Al17N3O21 in P1, #1; r2SCAN; elastic stiffness C44 176 GPa; elastic stiffness C55 84.5 GPa; elastic stiffness C66 186 GPa; elastic stiffness C14 3.1 GPa; elastic stiffness C15 3.9 GPa; elastic stiffness C16 -0.2 GPa
Sc2IrAgGa4 in Amm2; r2SCAN; elastic stiffness C44 40.6 GPa; elastic stiffness C55 65.4 GPa; elastic stiffness C66 84.4 GPa
BaAg2HfF8 in P2/m; r2SCAN; elastic stiffness C11 55.4 GPa; elastic stiffness C12 34.9 GPa; elastic stiffness C13 28.1 GPa; elastic stiffness C22 115 GPa; elastic stiffness C23 35.7 GPa; elastic stiffness C33 62.7 GPa
S4SnTe in P2/m, #10; r²SCAN+rVV10; elastic stiffness C11 107 GPa; elastic stiffness C12 29.7 GPa; elastic stiffness C13 12.5 GPa; elastic stiffness C22 121 GPa; elastic stiffness C23 12.0 GPa; elastic stiffness C33 27.9 GPa
C24H16HgMn2N4S6Sb2 in P-1; r²SCAN+rVV10; elastic stiffness C11 22.4 GPa; elastic stiffness C12 13.8 GPa; elastic stiffness C13 9.9 GPa; elastic stiffness C22 22.9 GPa; elastic stiffness C23 8.8 GPa; elastic stiffness C33 47.4 GPa
Ni2Sc5 in C2/c, #15; r2SCAN; elastic stiffness C44 29.2 GPa; elastic stiffness C55 23.2 GPa; elastic stiffness C66 15.8 GPa; elastic stiffness C15 5.5 GPa; elastic stiffness C25 -0.4 GPa; elastic stiffness C35 0.0 GPa
Pd2Sc7Se2 in Imm2, #44; r2SCAN; elastic stiffness C44 33.3 GPa; elastic stiffness C55 44.6 GPa; elastic stiffness C66 53.5 GPa
BaZn(CO3)2 in R-3; r2SCAN; elastic stiffness C15 -8.8 GPa